We ran r²SCAN on orthorhombic Au3 In1 Sn1 (No. 59) and found that its ΔE_f is -0.14 eV/atom. We ran r²SCAN on PbIr2O6 (P-31m) and found that its largest atomic magnetic moment is 0.43 μB, its μ_0M is 0.19 T, its abs(P(E_F)) is 67 % and its E(lowest non-FM order) − E(FM) is 5 meV per magnetic atom. We ran r²SCAN on a monoclinic S2 Sc5 Se6(20-1) slab (No. 4) and found that its E_surf is 0.41 J/m2. We ran r²SCAN on monoclinic Ge1 Ir2 Si1 (No. 4) and found that its net magnetic moment μ is 0.00 μB per atom. We ran r²SCAN on orthorhombic Ca2 Cd1 O3 (No. 63) and found that its density ρ is 4.17 g/cm3, its decomposition energy (negative if stable) is 87 meV per atom and its E_coh is 4.78 eV/atom. We ran r²SCAN on rhombohedral Al3 Co1 Ta2 (No. 166) and found that its ΔE_f is -0.43 eV/atom. We ran r²SCAN on orthorhombic Cu1 Pt5 (No. 65) and found that its G is 79 GPa and its E is 215 GPa. When triclinic O48 Po1 Te11 W4 (No. 2) is calculated with r²SCANh, the ΔE_f is -1.21 eV/atom. When tetragonal Al3 Cu3 P8 Se4 Si5 (No. 82) is calculated with HSE, the net magnetic moment μ is 0.00 μB per atom. We ran HSE on Ni2CrTh4N7 (Immm) and found that its theoretical bandgap energy is 0.00 eV. When a neutral N vacancy in Mg3AsN (Pnma) is calculated with r²SCAN, the M_tot(with vacancy) − M_tot(pristine) is 0.00 μB. We ran r²SCAN on pyrochlore Pr2Hf2O7 (remark: 4f moments left out) and found that its net magnetic moment μ is 0.00 μB per atom.